r²SCAN+rVV10 predicts that SbClF10 [No. 57] has an energy of formation of -1.6 eV/atom.
r²SCAN gives Na5GdMo4O16 [No. 88] an energy of formation of -2.4 eV/atom.
r²SCAN predicts that Ti2GaAl2 [No. 83] has an energy of formation of -0.5 eV/atom.
r²SCAN+rVV10 gives K3PrTb2Se6 [No. 12] an energy of formation of -2.0 eV/atom.
r²SCAN predicts that Pb4Zn2Si3O11(SO4) [No. 4] has an energy of formation of -2.1 eV/atom.
r²SCAN gives RhPd2Sn4 [No. 166] an energy of formation of -0.4 eV/atom.
r²SCAN predicts that InIr4Se8 [No. 216] has an energy of formation of -0.4 eV/atom.
r²SCAN gives Zr6CuIn2 [P-62m] an energy of formation of -0.2 eV/atom.
r²SCAN+rVV10 predicts that KZnNpS3 [No. 63] has an energy of formation of -1.6 eV/atom.
r²SCAN predicts that Ti5Sn3N [No. 193] has an energy of formation of -0.7 eV/atom.
r²SCAN gives Cr3Al8 [No. 12] an energy of formation of -0.2 eV/atom.
r²SCAN predicts that ScFeOs [Imma] has an energy of formation of -0.4 eV/atom.
r²SCAN+rVV10 gives C17H12Cl4N2O4 [No. 2] an energy of formation of -0.2 eV/atom.
r²SCAN+rVV10 gives BaMgBiF [No. 129] an energy of formation of -2.1 eV/atom.
r²SCAN gives Sc2HfCo3 [No. 123] an energy of formation of -0.4 eV/atom.
r²SCAN+rVV10 gives Rb3TlCe3S8 [No. 166] an energy of formation of -1.7 eV/atom.